Simulation summary

With DD-PBE0 on HSE06 geometries, we obtain for the W_In–Vac_Ga pair in InGaZnO₄ [P2/m] (Ga and Zn ordered in rows, charge +2, spin 1, on the In site with 6 O at a mean 2.19 Å, about C1 symmetry, nucleus: Zn with 4 O at 1.92 to 2.00 Å, 4.09 Å from the atom with the most spin) (remark: the isotropic part lacks core polarization) an isotropic hyperfine coupling constant of ⁶⁷Zn of -13.6 MHz and a ⁶⁷Zn anisotropic hyperfine constant b (A∥ = a + 2b) of 1.66 MHz.
With PBEsol on HSE06 geometries, we obtain for a Cu_Zn center in B4 ZnO (charge 0, spin 1/2, about Cs symmetry, nucleus: Zn with 4 O at 1.97 Å, 3.23 Å from the atom with the most spin) (remark: not a gapped ground state in this method; its structure isn't quite that of the measured centre; the isotropic part lacks core polarization) an isotropic hyperfine coupling constant of ⁶⁷Zn of -0.45 MHz and a ⁶⁷Zn anisotropic hyperfine constant b (A∥ = a + 2b) of 0.79 MHz.
Calculations on the B_Si–Zn_Si pair in diamond cubic Si [Fd3̄m] (charge 0, spin 1/2, about Cs symmetry, nucleus: Zn with 3 Si at 2.34 to 2.42 Å, part of the defect, 2.42 Å from the atom with the most spin) with r2SCAN on HSE06 geometries (remark: the ground state is unsure; probably depends on the cell's size; the isotropic part lacks core polarization) yield an isotropic hyperfine coupling constant of ⁶⁷Zn of -14.8 MHz and a ⁶⁷Zn anisotropic hyperfine constant b (A∥ = a + 2b) of 8.25 MHz.
Calculations on a Zn_Si center in beta-Si₃N₄ [P6₃/m] (charge 0, spin 1, about Cs symmetry, nucleus: Zn with 4 N at 1.89 to 1.99 Å, part of the defect, 1.95 Å from the atom with the most spin) with hybrid DFT (HSE06) (remark: the isotropic part lacks core polarization) yield an isotropic hyperfine coupling constant of ⁶⁷Zn of -17.6 MHz and a ⁶⁷Zn anisotropic hyperfine constant b (A∥ = a + 2b) of -0.81 MHz.